Simulation summary

Compound	Symmetry	Method	E_form [eV atom⁻¹]
CaCoN	P4/mmm	DFT-r2SCAN	-0.7